monoclinic ZrWTeO₈ (C2)
functional: r2SCAN meta-GGA
modulus of rigidity: 46 GPa
elastic modulus (E): 116 GPa

monoclinic thorium diarsenide (P2₁/m)
functional: r2SCAN meta-GGA
magnetic moment per atom: 0.00 μB/atom

hexagonal Ti₅Si₃C (P6₃/mcm)
functional: r2SCAN meta-GGA
modulus of rigidity: 118 GPa
elastic modulus (E): 285 GPa

thortveitite-type In2Ge2O7 (C2/m)
functional: r2SCAN meta-GGA
mass per unit volume: 5.66 g/cm^3
decomposition energy (negative if stable): -5 meV per atom
E_coh per atom: 4.79 eV atom⁻¹

orthorhombic erbium oxide fluoride (Pnma)
functional: HSE06 hybrid DFT
remark: 4f levels left out
computed VBM–CBM gap: 7.34 eV

CsAu3Ga4 (P4/mmm)
functional: r2SCAN+rVV10
mass per unit volume: 8.84 g/cm^3
decomposition energy (negative if stable): 78 meV per atom
E_coh per atom: 3.26 eV atom⁻¹
density of states at the Fermi energy: 0.32 per eV per atom

triclinic CsTa₈Te₁₂ (cesium tantalum telluride) (P1̄)
functional: r2SCAN+rVV10
modulus of rigidity: 18 GPa
elastic modulus (E): 45 GPa

cubic GaB₃₁N₃₂ (P4̄3m)
functional: r2SCAN meta-GGA
mass per unit volume: 3.67 g/cm^3
decomposition energy (negative if stable): 108 meV per atom
E_coh per atom: 6.69 eV atom⁻¹

Ag2Mg7GeTe10 (P2)
functional: r2SCAN+rVV10
magnetic moment per atom: 0.00 μB/atom

triclinic KNaBiS₂ (potassium sodium bismuth sulfide) (P1̄)
functional: r2SCAN+rVV10
E_f: -0.93 eV atom⁻¹

Bi2Si3O9 (P63/m)
functional: derived from HSE06, and from the study of self-trapping (r2SCAN, with the carrier's self-interaction removed), with any spin-orbit correction
computed energy gap, corrected for any spin-orbit coupling, minus the depth of the self-trapped electron state below the CBM: 3.09 eV

orthorhombic Mn₅AlB₆ (manganese aluminum boride) (Pmmm)
functional: r2SCAN meta-GGA
maximum local magnetic moment: 2.60 μB
min(E_non-FM) − EFM: -36 meV per magnetic atom

1T-PtS2 (P-3m1)
functional: optB86b-vdW
magnetic moment per atom: 0.00 μB/atom

(010) wurtzite-stannite copper cadmium germanium sulfide surface
functional: r2SCAN meta-GGA
γ_surf: 0.24 J m⁻²

orthorhombic lithium bismuthate (Pnna)
functional: r2SCAN meta-GGA
V/N: 12.2 Å³ per atom

tetragonal Cu₂MoO₄ (copper molybdenum oxide) (I4₁/amd)
functional: r2SCANh
E_f: -1.35 eV atom⁻¹

Bi3Se3S (P21/m), (10-1) surface
functional: RPBE
remark: relaxed again to an a axis 14% longer than its try's
O adsorption energy (RPBE): 0.56 eV
energy of adsorption of CO (GGA-RPBE): -0.03 eV
relative adsorption energy Ead(O) − Ead(CO) at the RPBE level: 0.59 eV

triclinic Ca₃Zn₃Al₁₀Te₂₀ (calcium zinc aluminum telluride) (P1)
functional: r2SCAN meta-GGA
decomposition energy (negative if stable): 54 meV per atom
E_coh per atom: 3.29 eV atom⁻¹

monoclinic K₁₉BaO(CN₂)₈F₃ (C2)
functional: HSE06 hybrid DFT
computed VBM–CBM gap: 4.53 eV

Hf3Sn2S8 (Pbam)
functional: HSE06 hybrid DFT
computed minimum direct band gap: 1.46 eV

monoclinic Zr₆TaIn₃C₆Bi₂ (Pm)
functional: r2SCAN+rVV10
V/N: 17.5 Å³ per atom

NdNiAl (P-62m)
functional: r2SCAN, from the Fermi surface
average Drude plasma frequency: 3.07 eV

monoclinic Na₆Ag₄Mg₅Si₅O₂₀ (Pc)
functional: r2SCAN+rVV10
V/N: 12.6 Å³ per atom

sulvanite-type copper tantalum telluride, neutral tellurium vacancy defect (Vac_Te)
functional: r2SCAN+rVV10
total magnetic moment difference (cell with one vacancy minus perfect cell): 0.00 μB